Computed values

| Formula | Symmetry | Functional | Electron DOS mass [m₀] | m*e along the lightest axis [m₀] | Electron effective mass in the heaviest direction [m₀] | Energy separation to the next conduction band at the CBM [eV] | Density of states effective mass of holes mdh [m₀] | Hole effective mass in the lightest direction [m₀] |
|---|---|---|---|---|---|---|---|---|
| ZnSr2TeO6 | C2/m, monoclinic | r2SCAN | 0.36 | 0.33 | 0.39 | 4.03 | 4.97 | 1.15 |